Computed values

Ag8Ga7SbO16 (R-3m), (01-15) surface by r2SCAN -> surface energy 0.56 J/m²
CdGa4Bi4S (10-11) (R3m) by r²SCAN+rVV10 -> surface energy 0.57 J/m²
L12 Pd3Au (111) by RPBE -> surface energy 0.98 J/m²
Zr2IrAl3 (R-3m), (01-12) surface by r2SCAN -> surface energy 2.07 J/m²
GeC6As2H18Cl4 (P21/c), (100) surface by r²SCAN+rVV10 -> surface energy 0.12 J/m²
WGa15Ge4Sb8Te4 (Cm), (001) surface by r²SCAN+rVV10 -> surface energy 0.65 J/m²
TaP (I41md), (105) surface by r2SCAN -> surface energy 2.57 J/m²
NaSrMo2O6 (101) (P4/mmm) by r²SCAN+rVV10 -> surface energy 1.66 J/m²
Rb4OI2 (110) (I4/mmm) by r2SCAN -> surface energy 0.18 J/m²
Cs4KBi4 (20-1) (C2/m) by r²SCAN+rVV10 (remark: perhaps lowered by a distortion) -> surface energy 0.21 J/m²
Th2Ag2Zn15 (10-11) (R-3m) by r2SCAN -> surface energy 1.29 J/m²
Nb2PdTe6 (P-31m), (0001) surface by r²SCAN+rVV10 -> surface energy 0.19 J/m²
In5Bi3 (211) (I4/mcm) by r²SCAN+rVV10 -> surface energy 0.51 J/m²
V5Ge3 (321) (I4/mcm) by r2SCAN -> surface energy 2.01 J/m²
LiZnAsO4 (101) (I-4) by r²SCAN+rVV10 (remark: may be polar) -> surface energy 0.91 J/m²
In2S (10-11) (R-3m) by r²SCAN+rVV10 -> surface energy 0.35 J/m²
Ga4SiC4 (10-10) (P6_3mc) by r2SCAN -> surface energy 1.56 J/m²
AgSn2As3 (010) (Cc) by r2SCAN -> surface energy 0.54 J/m²
HfTiRe (103) (Imma) by r2SCAN -> surface energy 2.59 J/m²
AuHf7O16 (010) (P1) by r2SCAN (remark: may be polar) -> surface energy 1.18 J/m²
NbV2 (110) (Fd-3m) by r2SCAN -> surface energy 2.74 J/m²
LiAgMgI4 (101) (I-4) by r2SCAN -> surface energy 0.20 J/m²
LiReO2F4 (113) (P-42_1m) by r²SCAN+rVV10 -> surface energy 0.25 J/m²
ScGaN2 (010) (Pna2_1) by r2SCAN -> surface energy 1.63 J/m²
Bi3Ni4ScO12 (P1), (010) surface by r²SCAN+U+rVV10 -> surface energy 1.08 J/m²
Ga(IO3)3 (10-10) (P6_3) by r2SCAN -> surface energy 0.45 J/m²
Cs2K4Zn2O5 (110) (P4_2/mnm) by r2SCAN -> surface energy 0.37 J/m²
Hf3Pd3Al2 (001) (Cmcm) by r2SCAN -> surface energy 1.60 J/m²
Sc5N4 (0001) (R-3m) by r2SCAN -> surface energy 1.71 J/m²
Ga3O3N (Imm2), (100) surface by r2SCAN -> surface energy 1.55 J/m²
stannite CuZn2GaS4 (101) by r²SCAN+rVV10 -> surface energy 0.80 J/m²
ZrTi2N (041) (Cmmm) by r2SCAN -> surface energy 2.26 J/m²